LAK on r²SCAN geometries run on amorphous InGaZnO4, Ga atom (bonded to 4 O and 1 H; to 4 O without the defect; 1.77 Å from the defect) at an O vacancy holding two H (charge +2; as one H on metal and a hydroxyl; the missing O was bonded to 2 Ga and 1 Zn; nearest metals Ga at 2.0 Å, Zn at 2.1 Å, Ga at 2.5 Å, Ga at 3.1 Å and In at 3.4 Å) (remark: such values missed their lab check; a learned potential made the glass) finished: nuclear quadrupole coupling constant C_Q of ⁷¹Ga = -15.5 MHz